Computed values

Crystal; Symmetry; Case; Theory; Remark; Result
Ir substituting for one W atom at a depth of 4.6 Å in W(100); -; -; rev-vdW-DF2; -; "height of the iridium atom over the uppermost atoms of the pristine surface -4.67 Å; off-site displacement of Ir 0.03 Å; shortest Ir–W distance 2.75 Å; q_Bader(Ir) -1.15 e; maximal displacement magnitude among host atoms 0.05 Å"
gaseous Sc(NH2)(OEt)2⁺; -; doublet, cation of: amidodiethoxoscandium; ωB97X-D3(BJ); -; "r(Sc-N) 2.309 Å; distance between the central Sc atom and a coordinating O atom 1.813 Å; nitrogen–scandium–oxygen angle 110 °; O–Sc–O angle 123 °"
(2×1)-reconstructed Si(100) carrying one H on every dimer atom; -; etch step Cl2(g) → Cl (held as an anion, near the surface but with no covalent bond to it) + Cl (on its neighbour Si), with the surface's Si-Si parted (the first reaction of Cl2 near the Si-Si back bond of (*Si)2(*SiH)SiCl), surface unit cell of 1.18 nm²; HSE06-D3(BJ)//r2SCAN+rVV10; "not checked against measurements; a structure isn't fully relaxed"; "binding energy of the reactant on the surface before reaction (negative if bound) -0.30 eV; reaction energy relative to the separated reactants -0.41 eV"
otherwise clean InAs(001)-β2(2×4) surface; -; reaction C2H5* + H* → C2H6(g) (recombinative desorption) at a threefold atom at the trench's edge and the dimer atom that it bears (In-C2H5 and As-H), surface cell area 2.96 nm²; RPBE//r2SCAN+rVV10; not checked against measurements; "energy change of reaction, final state = separated products -0.87 eV; ΔE(ads. products), pre-desorption reaction energy -0.67 eV; energy required to desorb the gaseous product -0.20 eV"
amorphous SnO2; -; reaction Sn-O + HBr → Sn-Br + H-O of one molecule with one Sn-O bond, at one 2.04 Å bond picked for a low transition state, with the attacked Sn bonded to 6 O, and the leaving O to 3 Sn at angles of 100° and 121° to the bond, before the molecule comes; r2SCAN+rVV10; a learned potential made the glass; "net charge on the attacked Sn by Bader partitioning 2.54 e; q_Bader(leaving O) -1.26 e"
(101) face of alpha-cristobalite SiO2 carrying 4.9 hydroxyls per square nanometre as single silanols; -; "N atom (in C4H13N2O3Si; bonded to 2 C and Si; accepting an H bond from O) of the adsorbed product of the step O-SiH(NMe2)2* + O3 → O-Si(NMe2)2(OOOH)* (earlier: SiH(NMe2)3 binds at O-H and loses NMe2 as HNMe2), coverage = 0.61/nm2"; r2SCAN+rVV10; the product may have lower forms; "bond length d(N-C) 1.47 Å; bond length d(N-Si) 1.73 Å; H···A distance as acceptor A in O–H···A 1.67 Å; height h above the top non-H atom of the adsorbate-free slab 1.7 Å"
isolated W atom dissolved in a-SiOₓ of composition x = 1.5; -; charge state 0, averaged over the lowest-energy site in each cell; r²SCAN; "not checked against measurements; the glass is a bond-switching model"; "heat of solution relative to bulk W 4.25 eV; solution energy relative to a free tungsten atom -3.67 eV"
amorphous phase of In-Ga-Zn-O with 5:1:6 cation stoichiometry; -; "In atom (bonded to 5 O; 2.89 Å from the defect) at an O vacancy (charge 0; the missing O was bonded to 3 In and 1 Zn; nearest metals Zn at 1.6 Å, In at 2.1 Å, In at 2.3 Å, In at 2.8 Å and In at 2.9 Å)"; HSE06 on r2SCAN geometries; "such values missed their lab check, which had only other elements; a learned potential made the glass"; ¹¹⁵In quadrupolar coupling constant C_Q -163 MHz
Ru(0001)-(2×2) with 0.25 ML of O in hcp sites; -; O atom (bonded to S, and to Ru of the surface) of intact adsorbed SOCl2, coverage = 0.99/nm2; RPBE ΔSCF on r2SCAN+rVV10 geometries; at best metastable, as a reacted form is lower; BE(O 1s) relative to the Fermi edge with single-line experimental calibration 531.71 eV
bare Ta(110) substrate; -; ordered monolayer of the carboxylic acid C19H38O2 (R-COOH → RCOO* + ½ H2, R = octadecyl), 5.21 molecules/nm², 2 per cell; r2SCAN+rVV10 on rev-vdW-DF2 geometries; "this kind of calculation missed its lab check; such changes were mostly too negative; a carboxylate has bent over, and binds through its carbon too"; work function shift ΔΦ on coating -1.54 eV
1.5×10²¹ cm⁻³ Tl-doped Si3Ge (P-4m2 host, Si-site dopant fraction 4.17%); -; ordered alloy, neutral dopants (periodic supercell), site neighbored by 2 Si and 2 Ge, pristine r2SCAN lattice, site symmetry mm2, spin-orbit coupling excluded; LAK on r2SCAN geometries; "the same calculation in HSE06 missed its lab check; another form is close in energy, and other methods may prefer it"; "theoretical Δ(EC − EV) of the pristine host with the same density p of jellium-compensated holes 0.030 eV; hole effective mass from the plasma frequency (undoped host in jellium, same p) 0.391 mₑ; bare plasma frequency ωp of the pristine host at equal hole density in a uniform neutralising background 2.31 eV"
polar orthorhombic (Pca21) ZrO2 with Ge on 6.25% of the cation sites and Sn on 6.25% of the cation sites; -; no applied stress, one quasirandom Zr28Ge2Sn2O64 supercell, single-domain homogeneous reversal by way of the T phase (P4_2/nmc); r2SCAN+rVV10; not checked against measurements; "energy of the switched state referenced to the as-built state, dopants staying on the same sites 8.2 meV per formula unit; Psp (half the switching charge along c) 39.2 μC/cm²"
TaN(001)/a-HfO2/TaN(001) (+4.8 O/nm²); -; "Ta atom (bonded to 1 O at 2.07 Å, 5 N at 2.16 to 2.33 Å and 1 Ta at 2.84 Å; bonded to the added O; 1.7 Å into the electrode from the electrode's outer plane) at interstitial O (3.2 Å into the electrode from the electrode's outer plane) in a stack"; PBEsol ΔSCF on r2SCAN geometries; "atoms' shifts narrowly missed their lab check; one small model of the interface; the stack has a lower, rebuilt form; includes a wider rearrangement of the stack"; "Ta 4f binding-energy shift from gaseous TaF5 (Fermi-level reference for the solid, vacuum-level reference for the gas) -11.65 eV; Ta 4f XPS peak shift on the binding-energy scale, measured from the mean position inside the defect-free electrode -0.26 eV; initial-state contribution to the Ta 4f core-level shift relative to the mean line position inside the electrode without the defect -0.31 eV; screening term of ΔBE(Ta 4f) vs. avg. BE inside the electrode without the defect 0.05 eV"
interstitial O near the interface of HfO2 on GaN(0001); -; 0.3 Å into the GaN from interface 1, the Ga face, (0001), of GaN against HfO2, bonded to 1 Ga + 1 N at charge 0, bonded to 1 Ga + 2 Hf at charge -2; HSE; "one site in one model; the defect moves or rebonds away from this site; its depth differs with its charge; this method missed its lab check; includes rebonding"; mass-weighted displacement ΔQ between charge states 0 and -2 11.8 amu^½ Å
amorphous phase of In-Ga-Zn-O with 1:3:2 cation stoichiometry; -; "Ga atom (neighbours O at 1.82, 1.82, 1.83 and 1.84 Å; nearest metal Ga at 2.81 Å; 2.44 Å from the defect) at interstitial H (charge +1; as a hydroxyl; nearest metals Ga at 2.4 Å, Zn at 2.6 Å, Ga at 2.7 Å, Ga at 2.9 Å and Zn at 3.0 Å)"; r²SCAN; "such values missed their lab check; a learned potential made the glass"; "quadrupole interaction constant C_Q of the ⁷¹Ga nucleus -12.0 MHz; quadrupolar asymmetry 0.35"
IrSi; Pnma; Pt_i defect; optB86b-vdW on r2SCAN geometries; "not checked against measurements; it pushes an atom of Ir off its site"; dissolution energy of Pt, referenced to bulk Pt 1.60 eV
InP; -; N_P–V_In complex, charge -3, atom: P with 3 In at 2.52 to 2.53 Å, 2.2 Å from the defect; r2SCAN ΔSCF; "such values missed their lab check, which had only other elements; one k-point can split like atoms by about 0.3 eV"; "P 2p core-level shift (CLS) referenced to the ideal bulk crystal -1.20 eV; initial-state contribution to the P 2p core-level shift relative to the perfect crystal -1.17 eV; screening contribution to the P 2p binding-energy shift with respect to the pristine crystal -0.03 eV"
Cu2LaSi2; I4/mmm; single-crystalline, (110) top surface, in-plane current with I ⟂ [1-11], specularity parameter p = 0 at all surfaces; r2SCAN + a Boltzmann size-effect model; "not checked against measurements; its bulk resistivity comes from a calculation that missed its lab check"; "thin-film resistivity at 295 K and 5 nm thickness 24.7 micro-ohm cm; thin-film resistivity at 295 K and 10 nm thickness 19.0 micro-ohm cm; thin-film resistivity at 295 K and 20 nm thickness 15.9 micro-ohm cm"
monoclinic ZrO2; -; La_Zr defect, M_tot = 3 μ_B at q = +2, M_tot = 2 μ_B at q = +1; HISS + one-dimensional multiphonon theory with HSE06 coupling; "the same atoms are lower as another defect; the host also self-traps holes; from an extrapolated curve; such values missed their lab check badly, and real capture can be far faster"; direct non-radiative multiphonon capture cross-section for holes at room temperature, defect initially in charge state +1 6.1e-17 cm²
S-site CF substitutional in a freestanding trigonal-prismatic (2H) WS2 monolayer; -; -; HSE; not checked against measurements; formation energy when neutral (from graphite, F2 gas and α-S) 0.91 eV
the reaction CH3C(CH)(O)O* → CH3C(C)(O)O* + H* on Ir(100); -; -; RPBE//rev-vdW-DF2; not checked against measurements; reaction energy for separately adsorbed reactants and products 0.03 eV
monoclinic HfO2; P21/c; S on O's site next to a vacancy of O, charge +1, spin 1/2, on the O site with 3 Hf at a mean 2.08 Å and the O site with 3 Hf at a mean 2.08 Å, about C1 symmetry, nucleus: S with 4 Hf at 2.37 to 2.94 Å, part of the defect, 3.82 Å from the atom with the most spin; r2SCAN on HSE06 geometries; -; "³³S quadrupolar coupling constant CQ 8.45 MHz; Voronoi spin population of the atom 0.079 electrons"
zinc-blende GeSi; F-43m; Pb_Si defect, modeled as ordered, uncharged defect; HSE06 (partly with r2SCAN force constants) + T-matrix; "not checked against measurements; the real, disordered material conducts heat much less well"; lowest frequency of resonant phonon scattering, identified from phase shifts, sharp or broad 1.7 THz
BN; F-43m; C_B–V_B complex, q = -1, point group Cs; r²SCAN; -; "minimum C-N bond distance at the defect site 1.397 Å; total magnetic moment (spin contribution) 1 μ_B"